Computed values

| Compound | Theory | Remark | Ti–V pair migration energy (Cu sites) [eV] |
|---|---|---|---|
| Ti diffusion in bulk Cu | PBEsol | the same calculation in r2SCAN missed its lab check | 0.74 |